DFT results

an adlayer of SiH on Si-terminated hexagonal MoSi2(10-11), 1.07 nm² cell; r2SCAN+rVV10//rev-vdW-DF2 (remark: not checked against measurements); average formation energy per adsorbate at a coverage of 13.1 nm⁻², relative to gas-phase SiH₄ and H₂ -0.16 eV; average formation energy per adsorbate at a coverage of 14.1 nm⁻², relative to gas-phase SiH₄ and H₂ -0.06 eV
adsorbate layer of CH₃C on Mo₃Si(110) with Si termination, 1.35 nm² cell; rev-vdW-DF2 (remark: not checked against measurements); average formation energy per adsorbate at a coverage of 0.7 nm⁻², relative to gas-phase CH₄ and H₂ 1.80 eV; average formation energy per adsorbate at a coverage of 3.0 nm⁻², relative to gas-phase CH₄ and H₂ 1.77 eV; average formation energy per adsorbate at a coverage of 4.4 nm⁻², relative to gas-phase CH₄ and H₂ 1.85 eV; average formation energy per adsorbate at a coverage of 5.9 nm⁻², relative to gas-phase CH₄ and H₂ 1.91 eV; average formation energy per adsorbate at a coverage of 7.4 nm⁻², relative to gas-phase CH₄ and H₂ 1.99 eV; average formation energy per adsorbate at a coverage of 8.9 nm⁻², relative to gas-phase CH₄ and H₂ 2.14 eV
an adlayer of atomic Al on Rh(111), 1.01 nm² cell; optB88-vdW//rev-vdW-DF2 (remark: not checked against measurements; lies above a mixture of thinner and denser layers in rev-vdW-DF2); average formation energy per adsorbate at a coverage of 4.0 nm⁻², relative to bulk Al -1.23 eV; average formation energy per adsorbate at a coverage of 6.0 nm⁻², relative to bulk Al -1.28 eV
adlayer of atomic Si on Ni/Si-terminated NiSi(010) (axes b < a < c), 1.16 nm² cell; rev-vdW-DF2 (remark: not checked against measurements); average formation energy per adsorbate at a coverage of 0.9 nm⁻², relative to gas-phase SiH₄ and H₂ -0.50 eV; average formation energy per adsorbate at a coverage of 3.5 nm⁻², relative to gas-phase SiH₄ and H₂ -0.49 eV; average formation energy per adsorbate at a coverage of 6.9 nm⁻², relative to gas-phase SiH₄ and H₂ -0.50 eV; average formation energy per adsorbate at a coverage of 13.9 nm⁻², relative to gas-phase SiH₄ and H₂ -0.36 eV
an adlayer of C2H5 on Al-terminated γ-TiAl(110), 1.37 nm² cell; rev-vdW-DF2 (remark: not checked against measurements; the surface itself rearranges; at best metastable in rev-vdW-DF2; may be far too high, as forms that rebuild the surface were set aside); average formation energy per adsorbate at a coverage of 9.5 nm⁻², relative to gas-phase CH₄ and H₂ 1.82 eV
an adlayer of atomic N on Si/Ti-terminated C54-TiSi2(131) (axes a < b < c), 1.11 nm² cell; optB88-vdW//rev-vdW-DF2 (remark: not checked against measurements; the surface itself rearranges); average formation energy per adsorbate with respect to N₂ gas, 16.3 adsorbates/nm² -1.26 eV
an adlayer of NH2 on Hf/N-terminated HfN(100), 1.03 nm² cell; RPBE//rev-vdW-DF2 (remark: not checked against measurements; the surface itself rearranges; the program warned about an electronic state); average formation energy per adsorbate at a coverage of 12.7 nm⁻², relative to gas-phase NH₃ and H₂ -0.36 eV; average formation energy per adsorbate at a coverage of 13.6 nm⁻², relative to gas-phase NH₃ and H₂ -0.16 eV; average formation energy per adsorbate at a coverage of 14.6 nm⁻², relative to gas-phase NH₃ and H₂ 0.05 eV
adsorbed layer of Cl atoms on Si/Ti-terminated Ti₅Si₃(0001), 1.44 nm² cell; RPBE//rev-vdW-DF2 (remark: not checked against measurements; the surface itself rearranges; at best metastable in rev-vdW-DF2; its magnetic state may differ from rev-vdW-DF2's; the program warned about an electronic state; may be far too high, as forms that rebuild the surface were set aside); average formation energy per adsorbate with respect to Cl₂ gas, 12.5 adsorbates/nm² -1.23 eV